Calculated properties

Ba2ScSnO6 (Fm-3m) was studied in r2SCAN meta-GGA, where its interband ε2 (3 eV) equals 0.02 and its interband ε2 (5 eV) equals 0.00.

Ti5Co6Ga (No. 71) was studied in r2SCAN meta-GGA, where its log moment slope with log volume equals 1.92 and its hydrostatic bulk modulus equals 167 GPa.

Within r2SCAN meta-GGA, Ag3Zn4In (Pmma) is found to have a states at the Fermi level per eV per atom of its element (Ag 4d) of 0.042, a states at the Fermi level per eV per atom of its element (Zn 3d) of 0.006, a states at the Fermi level per eV per atom of its element (In 5s) of 0.066 and a states at the Fermi level per eV per atom of its element (In 5p) of 0.42.

Within r2SCAN meta-GGA, K2TlPu3O12 (No. 166) is found to have a net magnetic moment of 0.06 μB per atom.

Within r2SCAN meta-GGA, Mo5Rh6Pd (Immm) is found to have an absorption of a small sphere in water (400 to 700 nm) of 7.1 μm²/μm³ and an absorption of a small sphere in water (700 to 1350 nm) of 2.2 μm²/μm³.

Within r2SCAN meta-GGA, Ca2Ir3As4 (No. 69) is found to have a resistivity times mean free path along worst axis of 31.5 ×10⁻¹⁶ Ω m².

Ba2PdAuIn4 (No. 38) was studied in r2SCAN meta-GGA, where its mean Bader basin volume (Ba) equals 29.1 Å³, its mean Bader basin volume (Pd) equals 24.9 Å³, its mean Bader basin volume (Au) equals 28.3 Å³ and its mean Bader basin volume (In) equals 28.4 Å³.

Within r2SCAN meta-GGA, Y2Ga (Pnma) is found to have a plasma frequency of 2.00 eV, a rms Fermi velocity of 2.45 ×10⁵ m/s, a resistivity times mean free path of 33.0 ×10⁻¹⁶ Ω m², a lowest plasma frequency of 1.76 eV, a highest plasma frequency of 2.27 eV and a resistivity times mean free path along best axis of 24.8 ×10⁻¹⁶ Ω m².

Within HSE06 hybrid DFT, Fr3FeF6 (No. 225) is found to have a calculated least direct gap of 5.29 eV and a calculated band gap with spin-orbit coupling of 5.19 eV.

FePt2 (Immm) was studied in r2SCAN meta-GGA (remark: metallic, and in good metals electrons carry most of the heat), where its bulk over shear modulus equals 3.24, its longitudinal sound speed equals 4.37 km/s, its transverse sound speed equals 2.04 km/s, its mean sound speed equals 2.30 km/s, its Debye temperature equals 281 K and its minimum lattice thermal conductivity equals 0.79 W/(m K).

Within r²SCAN shifted to the HSE06 gap, aluminium sulfide (No. 70) is found to have a refractive index at long wavelengths of 2.47, an electronic permittivity of 6.08, a refractive index at 589 nm of 2.57, a birefringence at long wavelengths of 0.027, a birefringence at 589 nm of 0.031 and an onset of direct absorption at 1 per μm of 3.34 eV.

CaB2C2 (P4/mbm) was studied in r2SCAN meta-GGA, where its volume equals 10.7 Å³ per atom.